Computed values

1. Ba4MnRuO8 [Cmmm], O 1s core level: hybrid DFT (HSE06) binding energy from the valence band top 527.15 eV
2. LaY3O6 [Ia-3], Y 3d core level, reference: yttrium, in space group 194: DFT (r2SCAN) binding energy from the valence band top 154.77 eV, binding energy shift -1.03 eV, initial state part of the shift -3.42 eV, screening part of the shift 2.39 eV